Calculated properties

At the GGA-PBEsol level, rhombohedral indium gallium arsenide In2Ga3As5 [R3m, no. 160] (+3% equibiaxial strain in (0001)) shows an energy relative to the unstrained cell of 16.84 meV/atom and a mean in-plane stress, positive in tension of 3.527 GPa. At the PET-OMat-S (machine-learned potential) level, cubic ruthenium cobalt zinc silicide RuCoZnSi [F-43m, no. 216] (at 6 gigapascals) shows a volume of 12 Å³ per atom. At the GGA-PBEsol level, monoclinic Co2GeSi [P21, no. 4] (-0.8% equibiaxial strain in (100)) shows an energy relative to the unstrained cell of 1.698 meV/atom and a mean in-plane stress, positive in tension of -2.955 GPa. According to GGA-PBEsol, monoclinic scandium gallium aluminum nitride ScGaAl2N4 [Pm, no. 6] has a static dielectric constant of 11. At the PBE+D3(BJ) level, monoclinic calcium magnesium chloride CaMgCl4 [C2/m, no. 12] (+2% axial strain in the [010] direction) shows a lowest optical phonon at the zone centre (negative if imaginary) of 80.36 cm⁻¹. According to GGA-PBE, monoclinic lithium vanadium gallium arsenide Li3VGa2As3 [C2/c, no. 15] has a formation energy of -0.3 eV per atom. At the GGA-PBEsol level, tetragonal intermetallic V2Al5 [P4/mbm, no. 127] shows a volume of 15 Å³ per atom. At the r²SCAN level, tetragonal Ga3P2As [I-4m2, no. 119] shows a theoretical band gap of 1.7 eV.